First-principles data

Crystal; System; Theory; Remark; Shortest W-Mo distance from the solute [Å]; Bader charge of the W solute [e]; Hirshfeld magnetic moment of the W solute [μB]; Voronoi volume of the W solute [Å³]
W-segregated Mo(110)/3C-SiC(111) coincidence interface, Si-terminated; ground-state solute site, one solute per 0.84 nm² of interface, lattice-matched at 6:5 surface cells with a 19.5° twist, SiC strained by 2.3% and 0.2%; DFT-r2SCAN; an idealized interface, with no sites tried inside the SiC; 2.61; -0.15; 0.00; 16.0